DFT results

- gaseous Li(tfac), tfac: trifluoroacetylacetonato: PBE0-D3(BJ) magnitude of the dipole moment 4.06 D, HOMO level -6.84 eV, calculated ε_LUMO − ε_HOMO 5.35 eV, zero-point vibrational energy (ZPVE) 239.2 kJ mol⁻¹, standard-state entropy at 298 K 420 J/(mol K), harmonic vibrational frequency of the most intense IR band 1688 cm⁻¹
- isolated neutral Si–Zn atom pair, lowest-energy spin-unrestricted solution found: scalar-relativistic r²SCAN expectation value of S² at a separation of 0.5 Å 0.00, expectation value of S² at a separation of 0.6 Å 0.84, expectation value of S² at a separation of 0.7 Å 0.26, expectation value of S² at a separation of 0.8 Å 2.01, expectation value of S² at a separation of 0.9 Å 2.01, expectation value of S² at a separation of 1 Å 2.01
- gaseous As(OEt)2⁺, singlet, cation of: diethoxoarsenic: ωB97X-D3(BJ) smallest arsenic–oxygen internuclear separation (central atom to ligand) 1.676 Å, largest As–O separation between centre and ligand 1.696 Å, O–As–O angle 100 degrees
- an isolated pair of neutral As and Rb atoms, lowest electronic state found, head-on collision, by centre-of-mass energy: scalar-relativistic PBE0 (remark: not checked against measurements) distance of closest approach at 1000 eV 0.615 Å, distance of closest approach at 3000 eV 0.4304 Å
- non-crystalline In–Ga–Zn oxide with [In]:[Ga]:[Zn] = 3:1:2, O atom (bonded to 2 In and 2 Zn at 1.94 to 2.10 Å), quenched sample no. 1, free of defects: HSE06 on r²SCAN geometries (remark: such values missed their lab check; a learned potential made the glass; the sign means little, as η is near 1) C_Q(¹⁷O) -2.37 MHz
- Si(100)-(2×1), with one H on each dimer atom, etch step (*Si)2(*SiH)SiF + HF(g) → (*Si)(*SiH)SiF2 + *SiH (HF breaking the Si-Si back bond; doped with As; As in place of a subsurface Si, two bonds from the site), 1.18 nm² cell: HSE06-D3(BJ)//r²SCAN+rVV10 (remark: a state is metallic, and so sensitive to the k-mesh; for very heavy doping, and the dopant's effect is uncertain by about 0.1 eV; its electronic state is in doubt; its k-points omit Γ, so the gap may be too wide) calculated HOMO–LUMO gap of the thin slab with the reaction products adsorbed, including surface states 0.06 eV
- dissociation of an isolated SO(OH)2 molecule into S(OH)2 and O⁻ upon capture of a free electron, parent molecule: sulfurous acid: CCSD(T)//ωB97X-D3(BJ) (remark: not checked against measurements) thermochemical reaction threshold ΔE(0 K) 3.50 eV
- hydroxylated rutile SnO2(110), with 4.7 terminal OH and 4.7 bridging OH per nm², after adsorbing 6.2 HCl per nm², cell area 1.29 nm²: r²SCAN+rVV10 (remark: sensitive to the slab's thickness) mean Bader charge (added Cl held by hydrogen bonds alone) -0.69 e